Calculated properties

Mn3O5F [#2] was studied in r2SCAN+U (remark: metallic, and in good metals electrons carry most of the heat), where its Pugh's ductility index (B/G) equals 2.18, its speed of longitudinal sound waves equals 8.14 km s⁻¹, its shear wave velocity equals 4.34 km s⁻¹, its average elastic wave velocity vm equals 4.85 km s⁻¹, its TD equals 674 K and its lower limit of lattice thermal conductivity equals 2.0 W m-1 K-1.

Within r2SCAN, YMgGa3 [#63] (remark: metallic, and in good metals electrons carry most of the heat) is found to have a Pugh's ductility index (B/G) of 1.54, a speed of longitudinal sound waves of 5.00 km s⁻¹, a shear wave velocity of 2.95 km s⁻¹, an average elastic wave velocity vm of 3.27 km s⁻¹, a TD of 355 K and a lower limit of lattice thermal conductivity of 0.81 W m-1 K-1.

Within r2SCAN, ordered PdGa0.75Al0.25 [#146] (remark: metallic, and in good metals electrons carry most of the heat) is found to have a Pugh's ductility index (B/G) of 2.56, a speed of longitudinal sound waves of 5.00 km s⁻¹, a shear wave velocity of 2.54 km s⁻¹, an average elastic wave velocity vm of 2.84 km s⁻¹, a TD of 346 K and a lower limit of lattice thermal conductivity of 0.94 W m-1 K-1.

Within r2SCAN, K2FeP2S6 [#14] is found to have a Pugh's ductility index (B/G) of 1.84, a speed of longitudinal sound waves of 3.59 km s⁻¹, a shear wave velocity of 2.01 km s⁻¹, an average elastic wave velocity vm of 2.24 km s⁻¹, a TD of 229 K and a lower limit of lattice thermal conductivity of 0.50 W m-1 K-1.